DFT results

Q: What does r²SCAN ΔSCF on r²SCAN+rVV10 geometries give for an S atom (bonded to H and C, and to 2 Ru of the surface) of intact adsorbed HexSH on bare Ru(0001) (coverage 0.99 per nm²) (remark: its lab check passed, but had no case like this; at best metastable, as a reacted form is lower)?
A: The S 2p3/2 core-electron binding energy (CEBE) from E_F on a scale anchored to one measured line is 164.00 eV.

Task: estimate the HSE06 ΔSCF on r²SCAN+rVV10 geometries result for an S atom (in a molecule with no bond to the surface; bonded to H and C; accepting 2 H bonds from O) of intact adsorbed HexSH on non-crystalline SiO₂ carrying 4.1 OH per nm² of surface (coverage = 0.69/nm2) (remark: its lab check passed, but had no case like this; one small patch, and a learned potential made the glass; the surface is metastable, as it has a lower form).
Answer: S 2p3/2 XPS binding energy referred to the vacuum level of the surface before adsorption and calibrated to a single measured peak 169.20 eV

Q: What does PBEsol ΔSCF on r²SCAN+rVV10 geometries give for an S atom (bonded to 2 O, and to Co of the surface) of intact adsorbed SO2 on clean Si-Co-Si trilayer-terminated CoSi₂(111) (coverage = 0.91/nm2) (remark: its lab check passed, but had no case like this)?
A: The S 2p3/2 core-electron binding energy (CEBE) from E_F on a scale anchored to one measured line is 164.89 eV.

Q: What does r²SCAN ΔSCF on r²SCAN+rVV10 geometries give for an S atom (in CH3O2S; bonded to 2 O and C, and to W of the surface) of reacted MeSO3H (split into CH3O2S (on W) and OH (on W)) on bare W(110) slab (coverage = 0.88/nm2) (remark: its lab check passed, but had no case like this; other products may be lower)?
A: The S 2p3/2 core-electron binding energy (CEBE) from E_F on a scale anchored to one measured line is 166.45 eV.

Q: What does PBEsol ΔSCF on r²SCAN+rVV10 geometries give for an S atom (in CH3O3S; bonded to 3 O and C) of reacted MeSO3H (split into CH3O3S (on Zr) and H (on O)) on surface-hydroxylated m-ZrO₂(1̄11) (4.5 OH_br/nm²) (coverage = 0.75/nm2) (remark: its lab check passed, but had no case like this; other products may be lower)?
A: The S 2p3/2 XPS binding energy referred to the vacuum level of the surface before adsorption and calibrated to a single measured peak is 173.22 eV.

Q: What does PBEsol ΔSCF on r²SCAN+rVV10 geometries give for an S atom (bonded to 2 H, and to Hf of the surface; donating an H bond to O) of intact adsorbed H2S on pristine (1̄11) facet of m-HfO₂ (coverage = 0.76/nm2) (remark: its lab check passed, but had no case like this; at best metastable, as a reacted form is lower)?
A: The S 2p3/2 XPS binding energy referred to the vacuum level of the surface before adsorption and calibrated to a single measured peak is 168.78 eV.

Q: What does RPBE ΔSCF on r²SCAN+rVV10 geometries give for an S atom (in C4H9S; bonded to C, and to 3 Rh of the surface) of reacted BuSH (split into C4H9S (on Rh) and H (on Rh)) on bare Rh(111) slab (coverage = 1.01/nm2) (remark: its lab check passed, but had no case like this; other products may be lower)?
A: The S 2p3/2 core-electron binding energy (CEBE) from E_F on a scale anchored to one measured line is 162.88 eV.

Q: What does r²SCAN ΔSCF on HSE06+D3(BJ) geometries give for the mean line of the regular S atoms inside the monolayer WS2 in a stack of amorphous HfO2 on monolayer WS2 (remark: one small model of the interface)?
A: The core-level S 2p3/2 binding energy (from the valence band maximum of monolayer WS2, calibrated to one measured line) is 161.44 eV.